silver(III) oxide (Ag2O3) [Fdd2], Ag-site Pb (Pb_Ag), 1 in 12 by DFT (r2SCAN) => lattice constant a 10.62 Å, lattice parameter b 13.07 Å, c-axis length 3.660 Å, average nearest-neighbor distance at the 4-coordinate dopant site 2.175 Å, relative change in volume per atom 1.529 %
double perovskite Ba2MgMoO6 by DFT (r2SCAN) => cell volume per atom 13 A^3/atom
(010)-oriented GeNi2V surface [P2_1/m], 7.6 Å film by hybrid DFT (HSE06) => vacuum work function 4.6 eV
AgAuBr6Cs8 [Immm] by DFT (PBEsol) => computed energy band gap 2.3 eV
(100)-oriented SbScSr surface [P4/nmm], 11.3 Å film by DFT (r2SCAN) => density of electronic states g(E) within roughly 0.2 eV on either side of the Fermi level 0.917 states/eV per atom
NiSiTa [P-62m] by DFT (r2SCAN) => cell volume per atom 13 A^3/atom
Al7Rh8Sb [I4/mmm], close pair by HSEsol (remark: doubtful: it includes the strain energy of another functional's geometry) => E_int of the pair (< 0 for attraction) -0.500 eV
Tl2LiMnH6 [P-3m1] by hybrid DFT (HSE06) => maximum site-projected spin moment 1.770 μ_B
chalcopyrite CuS2Tl, neutral S vacancy defect (Vac_S), 32-atom cell by hybrid DFT (HSE06) => computed HOMO-LUMO gap 0.000 eV
SrRuGa [P4/nmm], (101) surface, 3.8 Å film by DFT (PBEsol) => computed energy band gap 0.0 eV
ordered Sc0.2In0.8N [Cm], neutral In vacancy defect (Vac_In) (site 4 of 4), 30-atom cell by DD-r2SCANH => computed widest gap in the density of states around E_F 0.648 eV, computed HOMO-LUMO gap 0.648 eV, total spin moment m_s of the cell 3 μ_B, maximum site-projected spin moment 0.767 μ_B
tungsten (W) [Pm-3n], (110) surface, 11.6 Å film by DFT (r2SCAN) => vacuum work function 4.7 eV; vs expt.: W (Im-3m): work function 5.26 eV ((110) face, microstructure of 110 faces, surface ionization of sodium)
RuB2 [Pmmn], Be substituting for Ru, 1 in 8 by hybrid DFT (HSE06) => substitution energy E_sub 2.6 eV
Ba2IrNiZn6 [R-3m] by HISS => computed energy band gap 0.0 eV
In6S12SeTe2 [I4/m] by DFT (r2SCAN) => cell volume per atom 26 A^3/atom
MgY3O [R-3m], Pb substituting for Mg, 1 in 7 by hybrid DFT (HSE06) => substitution energy E_sub -1.3 eV
Au2Mg3Zn4 [C2/m] by DFT (PBEsol) => compression modulus 68 GPa
Co2Mn3, slab model of the (001) surface, about 9 Å thick ({11-21} on the underlying hexagonal axes) by DFT (PBEsol) (remark: doubtful) => magnetization M 0.8 Bohr magnetons per atom
RbSn2Cl5 [I4/mcm], Ga substituting for Sn, 25% Ga by mBEEF => total spin moment m_s of the cell 0.999 μ_B, maximum site-projected spin moment 0.417 μ_B
Au4Ag5 [I4/mmm], (110) surface, 12.2 Å film by EAM (force field) => surface formation energy 1.2 J/m^2
K3Mn2O8 [R-3m], neutral O vacancy defect (Vac_O) (2-fold site), 26-atom cell, from the pure elements by r2SCAN+rVV10 => energy of formation 2.6 eV
CrRu5Si4 [P4/mmm] by DFT (PBEsol) (remark: not the ground state) => density of electronic states g(E) within roughly 0.2 eV on either side of the Fermi level 0.414 states/eV per atom, G_VRH 124.4 GPa, modulus of elasticity (Hill average) 319.0 GPa, elastic tensor component C11 445.2 GPa, elastic tensor component C12 80.87 GPa, elastic tensor component C13 178.6 GPa
4H-germanium, substitutional Pd (Pd_Ge) (site 2 of 2), 1 in 32 by r2SCAN+D3(BJ)-ATM (remark: doubtful: it includes the strain energy of another functional's geometry) => substitution energy E_sub 0.7 eV
BaCoOS [P2_1/m], Ba-site La (La_Ba), 1 in 8 by AM05 (remark: doubtful: the moment doesn't fit the electron count, so bands are partly filled on this k-mesh) => total spin moment m_s of the cell 0.671 μ_B, maximum site-projected spin moment 1.979 μ_B
(11-20)-oriented As2CaCu2 surface [P-3m1], 6.0 Å film by DFT (r2SCAN) => nearest-neighbor distance averaged over all atoms 2.481 Å, geometric slab thickness excluding atomic radii 4.103 Å, closest atom–atom distance 2.357 Å
CaMg5Sn6, slab model of the (010) surface, about 14 Å thick ({110} on the underlying tetragonal axes), with Li for the outermost Mg by hybrid DFT (HSE06) (remark: doubtful) => vacuum work function 3.7 eV
AgCu2Mg [I4/mmm] by EAM (force field) => elastic tensor component C44 48.99 GPa, Poisson's ratio (Hill) 0.378, polycrystalline P-wave velocity 4.610 km s⁻¹, v_t (polycrystal) 2.043 km s⁻¹, Debye temperature from elastic constants 272.6 K
Sn5Ge5Si2 [Pm], Al substituting for Ge (next to 2 Ge and 2 Sn), 1 in 10 by mBEEF (remark: doubtful: it includes the strain energy of another functional's geometry) => substitution energy E_sub 0.1 eV
Ti2FePt [P4/mmm], (110) surface, 6.0 Å film by DFT (r2SCAN) => computed energy band gap 0.0 eV
Cd3Zn3Se2Te4 [P3m1] by DD-PBE0 => computed widest gap in the density of states around E_F 1.048 eV, computed HOMO-LUMO gap 1.048 eV
Au5Ni [C2/m] by DFT (PBEsol) (remark: without LO-TO splitting) => maximum zone-center phonon frequency (no LO-TO splitting) 205 cm^-1
B2Ba2CaS6 [C2/m] by hybrid DFT (HSE06) => E_form -1.5 eV/atom